Calculated properties

| Formula | Symmetry | Theory | Magnetization M [Bohr magnetons per atom] |
|---|---|---|---|
| CoInGe | P4/nmm | vdW-DF2 | 0.19 |